a-HfO2 (6.7 F/nm²), Si atom (bonded to 4 F, and to O of the surface) of intact adsorbed SiF4, adsorbate coverage of 0.84 per nm²; r²SCAN ΔSCF on r²SCAN+rVV10 geometries (remark: its lab check passed, but had no case like this; one small patch, and a learned potential made the glass; the surface is metastable, as it has a lower form; a bond of the surface opens); binding energy Eb of the silicon 2p3/2 level with respect to the vacuum level of the surface without adsorbates (calibrated to one measured line): 109.47 eV
α-cristobalite SiO2(101) with 4.9 single silanols per nm², reaction O-H* + Ni(dmap)2 → O-Ni(dmap)* + Hdmap (first ligand exchange; dmap = 1-dimethylamino-2-propoxo), 1.63 nm² cell; ωB97M-V//r²SCAN+rVV10 (remark: not checked against measurements); E_ads before reaction (negative = bound): -1.81 eV; E_rxn (separated products vs. separated reactants): -0.26 eV; reaction energy at the most stable site found, from separated reactants to separated products: -0.54 eV; pre-desorption reaction energy, from separated reactants to adsorbed products: -1.97 eV; energy required to desorb the gaseous product: 1.70 eV